First-principles data

| crystal | case | theory | net spin on all the C atoms [electrons] | net spin on all the Si atoms [electrons] |
|---|---|---|---|---|
| 4H-SiC | complex of a C antisite on the Si site and a C interstitial, 4H polytype, charge +1, spin 1/2, on the quasi-cubic site of Si, about Cs symmetry | DFT-HSE06 | 0.81 | 0.19 |